Calculated properties

formula  space group  case  functional  remark  magnetization M [Bohr magnetons per atom]
Sr2ScRuO6  Fm-3m  -  r2SCAN  not the ground state  0.30
Zn3CoN  P4/mmm  -  PBEsol  -  0.12
Fe2Co  I4/mmm  -  HISS  -  2.65
Na3MnH6  R-3  -  revTPSS  -  0.20
CuSnO3  Pnma  -  HSE06  -  0.20
PrCoCuB2  F222  -  PBEsol+SOC  -  0.46
Sc2MnFeAu8  I4/mmm  -  v2-sregTM  -  0.61
Ca2FeO3  Immm  -  r2SCAN  not the ground state  0.00
Mn2As  P4/nmm  uniaxially strained by +3% along [100], zero transverse strain  PBEsol  -  1.65
CoSi  Immm  on the lattice of RuSi  r2SCAN  -  0.31
CrIr5  Cmmm  -  HSEsol  -  0.18
YbMn2Sb2  P-3m1  -  WC  -  0.00